CaW3O9 (P21/m), (10-2) surface | r2SCAN meta-GGA | work function 4.33 eV
TbAgGa2 (Pnma), (210) surface | r2SCAN meta-GGA | work function 4.04 eV
HfNb2Mo (Immm), (101) surface | r2SCAN meta-GGA | work function 3.71 eV
Fe7Ga (I4/mmm), (112) slab | r2SCAN meta-GGA | work function 4.14 eV
Zr4Co2In5 (P2/m), (100) slab | r2SCAN meta-GGA | work function 4.48 eV
MnAlB (C2/m), (111) slab | r2SCAN meta-GGA | work function 4.33 eV
Fe3Rh (P4/mmm), (212) slab | r2SCAN meta-GGA | work function 4.18 eV
Ta3Nb2B6 (Cmmm), (131) slab | r2SCAN meta-GGA | work function 4.30 eV
MgRh2Si (Fm-3m), (331) slab | r2SCAN meta-GGA | work function 4.12 eV
Ti6PtSb (Pm-3), (221) slab | r2SCAN meta-GGA | work function 3.53 eV
V3Ru4Si (R-3m), (10-10) slab | r2SCAN meta-GGA | work function 4.23 eV
Th4Pd15Cd (P4/mmm), (115) slab | r2SCAN meta-GGA | work function 4.02 eV
Fe3Au (P4/mmm), (102) surface | r2SCAN meta-GGA | work function 4.60 eV
TiIrSi (Pnma), (112) slab | r2SCAN meta-GGA | work function 4.61 eV
La3SiTe2 (Fddd), (010) slab | r2SCAN+rVV10 | work function 3.08 eV
YCuSi (P63/mmc), (10-11) surface | r2SCAN meta-GGA | work function 3.46 eV